Simulation summary

Q: What does r2SCAN meta-GGA give for neutral Cu on the In site (Cu_In) in Pd2CuIn intermetallic (space group I4/mmm) (32-atom cell, from the pure elements)?
A: The E_form is 1.23 eV.

Task: estimate the optPBE-vdW result for a neutral O interstitial defect (O_i) in La3Zn8In3 intermetallic (space group C2/m) (28-atom cell, from the pure elements) (remark: doubtful: it includes the strain energy of another functional's geometry).
Answer: E_form -3.25 eV

Q: What does r2SCAN meta-GGA give for a neutral O vacancy (site 6 of 6) in SnTaNbO6 (space group Cm) (27-atom cell, from the pure elements)?
A: The E_form is 5.18 eV.

Q: What does MACE-MPA-0 (machine-learned potential) give for a neutral Mo vacancy (14-fold site) in Hf5Mo5Ge6 (space group P321) (32-atom cell, from the pure elements)?
A: The E_form is 0.64 eV.

Q: What does optPBE-vdW give for neutral Co on the Pd site (Co_Pd) in Co2Pd intermetallic (space group P-62m) (36-atom cell, Pd-rich) (remark: doubtful: it includes the strain energy of another functional's geometry)?
A: The E_form is -0.38 eV.

Task: estimate the r²SCAN+D4 result for a neutral Cd vacancy (V_Cd) (site 1 of 5) in Cd5Zn3Se2Te6 (space group R3m) (48-atom cell, from the pure elements) (remark: doubtful: it includes the strain energy of another functional's geometry).
Answer: E_form 2.43 eV

Q: What does r2SCAN meta-GGA give for a neutral O vacancy (V_O) (site 3 of 3) in barium tantalum oxide (Ba3Ta2O7) (space group I4/mmm) (24-atom cell, from the pure elements)?
A: The E_form is 6.77 eV.

Q: What does GGA-PBEsol give for a neutral H interstitial defect (H_i) in RbCd4P2As (space group R-3m) (32-atom cell, from the pure elements)?
A: The E_form is 0.62 eV.

Q: What does r2SCAN meta-GGA give for a neutral Ca vacancy (V_Ca) in lithium calcium chloride (LiCaCl3) (space group R3c) (40-atom cell, from the pure elements)?
A: The E_form is 10.72 eV.

Q: What does r²SCAN+rVV10 give for a neutral Xe interstitial defect (Xe_i) in scandium zirconium oxide (Sc2ZrO) (space group Cmmm) (36-atom cell, from the pure elements)?
A: The E_form is 7.38 eV.

Task: estimate the r²SCAN+SOC result for a neutral Zr vacancy (V_Zr) (site 4 of 4) in hafnium zirconium titanium nitride (HfZr4TiN6) (space group Pm) (24-atom cell, from the pure elements).
Answer: E_form 2.78 eV

Task: estimate the GGA-PBEsol result for a neutral H interstitial in Co5Pt7 (space group Cm) (36-atom cell, Pt-rich).
Answer: E_form 0.30 eV